Computed values

optB88-vdW//rev-vdW-DF2 gives adsorbed CH3CH(CH3)NCCH2 on the Al/Cu-terminated (001) facet of the η2 phase of CuAl (lattice parameters a > c > b) (remark: the same calculation in rev-vdW-DF2 missed its lab check on binding energies) a Gibbs free energy change on adsorption (harmonic) at 200 °C and 10 Pa of -1.35 eV, a Gibbs free energy change on adsorption (harmonic) at 300 °C and 10 Pa of -1.04 eV and a Gibbs free energy change on adsorption (harmonic) at 400 °C and 10 Pa of -0.73 eV.

r2SCAN+rVV10//rev-vdW-DF2 predicts that surface-bound SiF3N(CH3)2 on IrSi (011) in the b < a < c axis setting, Si-terminated (remark: the same calculation in rev-vdW-DF2 missed its lab check on binding energies) has a Gibbs free energy change on adsorption (harmonic) at 200 °C and 10 Pa of 0.13 eV.

r2SCAN+rVV10//rev-vdW-DF2 gives C2H4 adsorbed on Al-terminated D023-ZrAl3(110) (remark: the same calculation in rev-vdW-DF2 missed its lab check on binding energies) a Gibbs free energy change on adsorption (harmonic) at 200 °C and 10 Pa of 0.13 eV, a Gibbs free energy change on adsorption (harmonic) at 300 °C and 10 Pa of 0.38 eV and a Gibbs free energy change on adsorption (harmonic) at 400 °C and 10 Pa of 0.63 eV.

RPBE//rev-vdW-DF2 predicts that F atom adsorbed on the Pt(111) surface (remark: the same calculation in rev-vdW-DF2 missed its lab check on binding energies) has a Gibbs free energy change on adsorption (harmonic) at 200 °C and 10 Pa of -1.69 eV, a Gibbs free energy change on adsorption (harmonic) at 300 °C and 10 Pa of -1.49 eV and a Gibbs free energy change on adsorption (harmonic) at 400 °C and 10 Pa of -1.29 eV.

rev-vdW-DF2 predicts that PF3 adsorbate on Ni2Al3(10-11), Al-terminated (remark: this method missed its lab check on binding energies; an adsorbate has partly split; some starts fell apart, so it may be short-lived) has a Gibbs free energy change on adsorption (harmonic) at 200 °C and 10 Pa of -0.61 eV, a Gibbs free energy change on adsorption (harmonic) at 300 °C and 10 Pa of -0.37 eV and a Gibbs free energy change on adsorption (harmonic) at 400 °C and 10 Pa of -0.13 eV.

r2SCAN+rVV10//rev-vdW-DF2 gives Ru(Me-amd)2(CO)2 adsorbed on Al-terminated RuAl(100) (Me-amd: N,N'-dimethylacetamidinate) (remark: the same calculation in rev-vdW-DF2 missed its lab check on binding energies) a Gibbs free energy change on adsorption (harmonic) at 300 °C and 10 Pa of -0.13 eV and a Gibbs free energy change on adsorption (harmonic) at 400 °C and 10 Pa of 0.24 eV.

r2SCAN+rVV10//rev-vdW-DF2 predicts that CF3CHCHC(CF3)O adsorbed on Al/Cu-terminated θ-CuAl2(101) (remark: the same calculation in rev-vdW-DF2 missed its lab check on binding energies; the surface itself rearranges) has a Gibbs free energy change on adsorption (harmonic) at 200 °C and 10 Pa of -1.04 eV, a Gibbs free energy change on adsorption (harmonic) at 300 °C and 10 Pa of -0.73 eV and a Gibbs free energy change on adsorption (harmonic) at 400 °C and 10 Pa of -0.43 eV.

rev-vdW-DF2 predicts that iPr-dad adsorbed on Ni/Si-terminated NiSi(010) (axes b < a < c) (iPr-dad: 1,4-diisopropyl-1,4-diazabutadiene) (remark: this method missed its lab check on binding energies) has a Gibbs free energy change on adsorption (harmonic) at 200 °C and 10 Pa of -1.69 eV, a Gibbs free energy change on adsorption (harmonic) at 300 °C and 10 Pa of -1.37 eV and a Gibbs free energy change on adsorption (harmonic) at 400 °C and 10 Pa of -1.05 eV.

rev-vdW-DF2 predicts that Sc(Me-amd)3 adsorbed on Sc/Si-terminated ScSi(010) (axes c < a < b) (Me-amd: N,N'-dimethylacetamidinate) (remark: this method missed its lab check on binding energies) has a Gibbs free energy change on adsorption (harmonic) at 200 °C and 10 Pa of -2.15 eV, a Gibbs free energy change on adsorption (harmonic) at 300 °C and 10 Pa of -1.76 eV and a Gibbs free energy change on adsorption (harmonic) at 400 °C and 10 Pa of -1.37 eV.

optB88-vdW//rev-vdW-DF2 gives CO2 on Rh(100) (remark: the same calculation in rev-vdW-DF2 missed its lab check on binding energies) a Gibbs free energy change on adsorption (harmonic) at 200 °C and 10 Pa of 0.76 eV, a Gibbs free energy change on adsorption (harmonic) at 300 °C and 10 Pa of 1.00 eV and a Gibbs free energy change on adsorption (harmonic) at 400 °C and 10 Pa of 1.25 eV.

rev-vdW-DF2 predicts that AlCpI2 adsorbed on Al-terminated NiAl(100) (remark: this method missed its lab check on binding energies; an adsorbate's ring lies on the surface, and has nearly left its metal) has a Gibbs free energy change on adsorption (harmonic) at 200 °C and 10 Pa of -2.01 eV, a Gibbs free energy change on adsorption (harmonic) at 300 °C and 10 Pa of -1.69 eV and a Gibbs free energy change on adsorption (harmonic) at 400 °C and 10 Pa of -1.38 eV.

optB88-vdW//rev-vdW-DF2 predicts that Ir(MeCp)(chd) adsorbed on Ir(100) (chd: 1,3-cyclohexadiene) (remark: the same calculation in rev-vdW-DF2 missed its lab check on binding energies; an adsorbate's ring lies on the surface, and has nearly left its metal) has a Gibbs free energy change on adsorption (harmonic) at 200 °C and 10 Pa of -2.99 eV, a Gibbs free energy change on adsorption (harmonic) at 300 °C and 10 Pa of -2.67 eV and a Gibbs free energy change on adsorption (harmonic) at 400 °C and 10 Pa of -2.35 eV.